With r2SCAN, we obtain for Mg$_4$Cu$_4$As$_3$P (#107) (remark: without LO-TO splitting) a highest phonon wavenumber at q = 0 (without LO–TO splitting) of 294 1/cm.
Calculations on ZrS (#129) with GFN1-xTB (tight binding) (remark: without LO-TO splitting) yield a highest phonon wavenumber at q = 0 (without LO–TO splitting) of 200 1/cm.
With HSE06, we obtain for InTi$_2$C (#160) (remark: without LO-TO splitting) a highest phonon wavenumber at q = 0 (without LO–TO splitting) of 651 1/cm.
Calculations on Au$_2$ZnGeSe$_4$ (#121) with PET-OMat-S (machine-learned potential) (remark: without LO-TO splitting) yield a highest phonon wavenumber at q = 0 (without LO–TO splitting) of 226 1/cm.